transition-state theory on rev-vdW-DF2//r²SCAN+rVV10 run on clean tungsten (110) surface, reaction Hf(OtBu)4 → C16H35HfO4* + H* (by C-H scission; Hf(OtBu)4 = tetrakis(tert-butoxo)hafnium) at a full inhibitor layer of bis(dimethylamino)dimethylsilane (bound by SiMe2(NMe2)2 → SiC4H12N* + C2H6N*; 1.3 per nm²), 1.48 nm² cell, gas at 10 Pa (remark: not checked against measurements; the inhibitors move aside, over an unknown barrier; with estimated vibrations) finished: Arrhenius activation energy of the surface reaction starting from the adsorbed state at 250 °C = 1.41 eV, base-10 logarithm of the unimolecular rate constant from the adsorbed state in s⁻¹ at 250 °C = -3.8, log10 of the backward rate constant (s⁻¹) at 250 °C = 6.6, log10 of the reactive uptake coefficient at 250 °C = -18.4
transition-state theory on optB88-vdW//r²SCAN+rVV10 run on amorphous SiO₂ with 4.1×10¹⁴ OH/cm², reaction O-H* + Mo(PhEt)2 → O-Mo(PhEt)(PhEt·H)* (Mo(PhEt)2 = bis(ethylbenzene)molybdenum) at a full inhibitor layer of trimethoxy(propyl)silane (bound by Si(nPr)(OMe)3 + H* → SiC5H13O2* + CH4O; 2.8 per nm²), less one molecule per cell,, 1.45 nm² cell, gas at 10 Pa (remark: not checked against measurements; an unconfirmed saddle; one patch of a glass that a learned potential made; the slab has a lower form; with estimated vibrations) finished: Arrhenius activation energy of the surface reaction starting from the adsorbed state at 250 °C = 1.56 eV, base-10 logarithm of the unimolecular rate constant from the adsorbed state in s⁻¹ at 250 °C = -2.2, log10(r_fwd / s⁻¹) per site at 250 °C, reverse reaction neglected = -6.0
transition-state theory on optB88-vdW//r²SCAN+rVV10 run on bare Ru(0001), reaction Ru(EtCp)(dmpd) → C14H19Ru* + H* (by C-H scission; Ru(EtCp)(dmpd) = (2,4-dimethylpentadienyl)(ethylcyclopentadienyl)ruthenium) at a full inhibitor layer of aniline (bound by aniline → C6H6N* + ½ H2; 1.9 per nm²), 1.57 nm² cell, gas at 10 Pa (remark: not checked against measurements; with estimated vibrations) finished: Arrhenius activation energy of the surface reaction starting from the adsorbed state at 250 °C = 0.40 eV, base-10 logarithm of the unimolecular rate constant from the adsorbed state in s⁻¹ at 250 °C = 10.1, log10 of the backward rate constant (s⁻¹) at 250 °C = 7.1, log10 of the reactive uptake coefficient at 250 °C = 0.0
transition-state theory on optB88-vdW//r²SCAN+rVV10 run on bare TiN(100) surface, reaction HfCp(OMe)3 → Hf(C5H5)(OMe)2* + OMe* (HfCp(OMe)3 = (cyclopentadienyl)trimethoxohafnium), 1.16 nm² cell, gas at 10 Pa (remark: r2SCAN+rVV10 missed its lab check on sticking probabilities; crowded by its periodic images) finished: Arrhenius activation energy of the surface reaction starting from the adsorbed state at 250 °C = 1.33 eV, base-10 logarithm of the unimolecular rate constant from the adsorbed state in s⁻¹ at 250 °C = 0.6, log10 of the backward rate constant (s⁻¹) at 250 °C = 5.9, log10(r_fwd / s⁻¹) per site at 250 °C, reverse reaction neglected = 0.6
transition-state theory on optB88-vdW//r²SCAN+rVV10 run on amorphous HfO₂ with 6.7×10¹⁴ OH/cm², reaction O-H* + HfCp(NMe2)3 → O-Hf(C5H5)(NMe2)2* + HNMe2 (HfCp(NMe2)3 = (cyclopentadienyl)tris(dimethylamido)hafnium) at a full inhibitor layer of acetylacetone (enol) (bound by Hacac + OH* → C5H7O2* + H2O; 3.3 per nm²), less one molecule per cell,, 1.19 nm² cell, gas at 10 Pa (remark: not checked against measurements; a surface atom is drawn up, over an unknown barrier; an unconfirmed saddle; one patch of a glass that a learned potential made; with estimated vibrations) finished: Arrhenius activation energy of the surface reaction starting from the adsorbed state at 250 °C = 1.34 eV, base-10 logarithm of the unimolecular rate constant from the adsorbed state in s⁻¹ at 250 °C = -2.3, log10 of the backward rate constant (s⁻¹) at 250 °C = 11.0, log10 of the reactive uptake coefficient at 250 °C = -13.2
transition-state theory on ωB97M-V//r²SCAN+rVV10 run on hydroxylated monoclinic ZrO₂ (1̄11) surface with a bridging OH density of 4.5 nm⁻², reaction O-H* + Zr(NMe2)4 → O-Zr(NMe2)3* + HNMe2 (Zr(NMe2)4 = tetrakis(dimethylamido)zirconium), 1.33 nm² cell, gas at 10 Pa (remark: r2SCAN+rVV10 missed its lab check on sticking probabilities; a lower path may exist; includes a rearrangement of the surface) finished: Arrhenius activation energy of the surface reaction starting from the adsorbed state at 250 °C = 0.55 eV, base-10 logarithm of the unimolecular rate constant from the adsorbed state in s⁻¹ at 250 °C = 8.1
transition-state theory on rev-vdW-DF2//r²SCAN+rVV10 run on p(2×2) asymmetric-dimer structure of clean Si(100), reaction PH3 → PH2* + H*, 1.18 nm² cell, gas at 10 Pa (remark: this method missed its lab check on sticking probabilities; a lower path may exist) finished: Arrhenius activation energy of the surface reaction starting from the adsorbed state at 250 °C = 0.30 eV, base-10 logarithm of the unimolecular rate constant from the adsorbed state in s⁻¹ at 250 °C = 9.4, log10 of the backward rate constant (s⁻¹) at 250 °C = 2.4, log10(r_fwd / s⁻¹) per site at 250 °C, reverse reaction neglected = 4.6
transition-state theory on r²SCAN+rVV10 run on clean molybdenum (110) surface, reaction Mo(PhEt)2 → C16H19Mo* + H* (by C-H scission; Mo(PhEt)2 = bis(ethylbenzene)molybdenum) at a full inhibitor layer of butylphosphonic acid (bound by BuPO3H2 → PC4H10O3* + ½ H2; 5.9 per nm²), less one molecule per cell,, 1.54 nm² cell, gas at 10 Pa (remark: not checked against measurements; a structure isn't fully relaxed; from a constrained structure, not a true saddle; the reference layer relaxed to a lower form; with estimated vibrations) finished: Arrhenius activation energy of the surface reaction starting from the adsorbed state at 250 °C = 4.60 eV, log10 of the prefactor of the reaction from the adsorbed state in s⁻¹ at 250 °C = 12.5, base-10 logarithm of the unimolecular rate constant from the adsorbed state in s⁻¹ at 250 °C = -31.8, log10 of the reactive uptake coefficient at 250 °C = -45.9